Fr2PoCl4Br2 (space group I4/mmm), neutral Po vacancy, 36-atom cell
functional: DFT-r2SCAN
average displacement of first-nearest-neighbor atoms away from the defect site: -0.266 Å
largest displacement of a host atom: 1.576 Å